First-principles data

Calculations on LuSb₂O₄Cl [#123] (biaxially strained by +2.4% in the (100) plane) with r²SCAN yield a c of 8.965 Å, a ρ of 6.800 g/cm^3, an average nearest-neighbor distance ⟨d_NN⟩ of 2.321 Å, a shortest Sb–neighbor distance in the first coordination shell of 2.137 Å, a distance from Sb to its farthest first-shell neighbor of 2.178 Å and a lattice strain Δd/d_0 of the (100) planes of -1.742 %.
With GGA-PBEsol, we obtain for Y₂SnTe₄ [#12] an incompressibility of 32 GPa.
With HSE, we obtain for Zn₄S₃O [#186] a mixing energy relative to ZnO and ZnS in the P63mc structure of 52.72 meV atom⁻¹.
Calculations on PbPtS3Te [P3m1] with r2SCAN+rVV10 yield a near-Fermi-level density of states (DOS, window half-width ≈ 0.2 eV) of 0.344 states/eV per atom.
With GGA-PBEsol, we obtain for ordered Cd₀.₂₅Zn₀.₇₅Se₀.₂₅Te₀.₇₅ [#38] a volume per atom of 28.0 Å³ per atom.
With GGA-PBEsol, we obtain for Sc₃Cu₂Sn₃ [#189] a lowest optical phonon frequency at Γ (imaginary shown as negative) of 73.80 cm^-1.
Calculations on ordered Mg₀.₅Zn₀.₅TlF₃ [#225] with HSE yield a computed band gap E_g of 5.16 eV.
Calculations on AlGa₃NAs₃ [#6] with r²SCAN yield a volume per atom of 19.3 Å³ per atom.
Calculations on SnCGeSi₅ [#25] with mBEEF yield a computed band gap E_g of 0.00 eV.
With r²SCAN, we obtain for Nb₃C₂ [#164] a computed band gap E_g of 0.00 eV.
Calculations on KAlSe₂ [#5] with PET-MAD-S 1.6 (machine-learned potential) yield an incompressibility of 15 GPa.
With WC, we obtain for SrNiCu₂ [#166] a formation energy per atom of 0.01 eV atom⁻¹.
With GGA-PBEsol, we obtain for Zr₂InS [#160] a formation energy per atom of -1.03 eV atom⁻¹.
Calculations on CaMgTl2I6 [Pm] with r2SCAN+rVV10 yield a volume per atom of 38.8 Å³ per atom.
Calculations on VTaP₂ [#44] with r2SCAN+D3(BJ)-ATM yield a volume per atom of 14.4 Å³ per atom.
Calculations on NiS2 [P-3m1] with rVV10 yield a near-Fermi-level density of states (DOS, window half-width ≈ 0.2 eV) of 0.457 states/eV per atom and a Fermi-surface average of v_F of 3.849 10⁵ m/s.